{"formula": "m-zirconium dioxide", "case": "N on the O site adjacent to La on the Zr site (NO–LaZr)", "xc": "HSE06", "remark": "the host may rearrange around La_Zr–N_O(+5); La_Zr–N_O(+5) may not be converged", "Eb (> 0 is attractive) for La_Zr⁰ + N_O⁵⁺ → (La_Zr–N_O)⁵⁺ [eV]": 1.43}
{"formula": "monoclinic hafnia", "case": "vacant Hf site adjacent to S on the O site (VHf–SO)", "xc": "HSE06", "remark": "S_O–v_Hf(0) can rearrange into a lower defect; S_O–v_Hf can rearrange into a lower defect; the host may rearrange around v_Hf(0)", "Eb (> 0 is attractive) for S_O⁰ + Va_Hf⁰ → (S_O–Va_Hf)⁰ [eV]": 7.23}
{"formula": "low quartz (silica)", "case": "interstitial K adjacent to Mg on the Si site (Kᵢ–Mg_Si)", "xc": "HSE06", "Eb (> 0 is attractive) for Mg_Si⁻ + Kᵢ⁺ → (Mg_Si–Kᵢ)⁰ [eV]": 1.83, "Eb (> 0 is attractive) for Mg_Si²⁻ + Kᵢ⁺ → (Mg_Si–Kᵢ)⁻ [eV]": 2.61}
{"formula": "HfZrO4", "sg": "Pc", "case": "F on O's site next to Si on Hf's site, an ordered alloy", "xc": "PBE0", "remark": "some electrons of F_O–Si_Hf(-3) may be the host's own; some electrons of Si_Hf(-2) may be the host's own", "Eb (> 0 is attractive) for F_O⁻ + Si_Hf²⁻ → (F_O–Si_Hf)³⁻ [eV]": 0.76}
{"formula": "monoclinic gallium(III) oxide", "case": "S on the O site adjacent to Cl on the O site (SO–ClO)", "xc": "r²SCAN", "remark": "Cl_O–S_O(+5) may not be converged; S_O(+4) may not be converged; the host may rearrange around S_O(+4)", "Eb (> 0 is attractive) for Cl_O⁺ + S_O⁴⁺ → (Cl_O–S_O)⁵⁺ [eV]": -0.87}